Simulation summary

ordered Si₀.₆₂₅Ge₀.₃₇₅ (space group P4̄3m, No. 215)
functional: B3LYP
remark: doubtful: it includes the strain energy of another functional's geometry
mixing energy relative to Ge and Si in the Fd3̄m structure: 15.45 meV atom⁻¹